| Crystal | System | Functional | Average Ge–host bond length in the topmost atomic layer [angstrom] | avg. Ge-host bond length (Ge in atomic layer 2) [angstrom] | Mean length of the Ge atom's bonds to the host (in the third atomic layer (between the dimer rows)) [Å] | Mean length of the Ge atom's bonds to the host (in the third atomic layer (under a dimer row)) [Å] | Mean length of the Ge atom's bonds to the host (in the fourth atomic layer (between the dimer rows)) [Å] | Mean length of the Ge atom's bonds to the host (in the fourth atomic layer (under a dimer row)) [Å] |
|---|---|---|---|---|---|---|---|---|
| H-covered Si(001)-2×1, strained by −3.0% in its plane | neutral Ge atom on Si's site, 2.22 nm² supercell | r²SCAN+rVV10 | 2.38 | 2.37 | 2.38 | 2.35 | 2.38 | 2.34 |